First-principles data

Hg at the Li position (Hg_Li) in monoclinic Na2Li2RuO4 [C2/m] (substituted fraction x = 1/6) was studied in PBEsol (remark: not the ground state), where its total spin moment m_s of the cell equals 6.908 μB and its largest local magnetic moment (spin contribution) equals 1.301 μB.

Within rMS-RPBEl, Mo substituting for Nb in BiNbO4 [C2/c] (1 in 4) is found to have a total spin moment m_s of the cell of 0.999 μB and a largest local magnetic moment (spin contribution) of 0.764 μB.

orthorhombic Au4AgCu2 [Pbam] was studied in mBEEF, where its DOS within ~0.4 eV of E_F equals 0.304 states/eV per atom.

A neutral H vacancy in CsHF [C2/m] (24-atom cell) was studied in PBEsol, where its total spin moment m_s of the cell equals 1 μB and its largest local magnetic moment (spin contribution) equals 0.031 μB.

Within r²SCAN, a neutral Zn vacancy (site 2 of 3) in PbCdZn6Se8 [P-42m] (32-atom cell, from the pure elements) is found to have a formation energy of 1.85 eV.

S at the Se position (S_Se) (3-fold site) in a sheet of HfSe3 (substituted fraction x = 1/48) was studied in r²SCAN+D3(BJ)-ATM, where its EA equals 4.78 eV.

Within r²SCAN+SOC, a neutral Sb-on-Te antisite (Sb_Te) in orthorhombic AuSbTe2 [Cmmm] (supercell size: 32 atoms) is found to have a DOS within ~0.4 eV of E_F of 0.461 states/eV per atom.

Within PET-OMat-S (machine-learned potential), a tetragonal ordered ZnSn0.5Si0.5As2(100) slab [I-42m] (8.5 Å thick film) is found to have a surface energy σ of 0.67 J m⁻².